Simulation summary

formula; system; theory; theoretical E_gap [eV]
indium; slab model of the (001) surface, about 13 Å thick, with Sn for the outermost In; WC; 0.00